orthorhombic CoNi3Al4 [Pmmm], +2% biaxial strain in the (100) plane, other dimensions held
functional: LDA
density of electronic states g(E) within roughly 0.2 eV on either side of the Fermi level: 0.492 states/eV per atom

hcp Cu [P63/mmc], +1.5% biaxial strain in the (0001) plane
functional: WC
density of electronic states g(E) within roughly 0.2 eV on either side of the Fermi level: 0.329 states/eV per atom
mean Fermi velocity ⟨v_F⟩: 9.462 10⁵ m/s

trigonal Mn3Co5Pt2 [P3m1]
functional: MS-B86bl
remark: doubtful
density of electronic states g(E) within roughly 0.2 eV on either side of the Fermi level: 0.987 states/eV per atom
largest single-site spin moment (m_max): 3.267 μB

Eu2CdAsSb [Cmc21]
functional: PBEsol
remark: doubtful
density of electronic states g(E) within roughly 0.2 eV on either side of the Fermi level: 1.553 states/eV per atom